Calculated properties

[DFT (PBEsol)] Ti4NiCu3 [P4mm]: formation energy = -0.20 eV/atom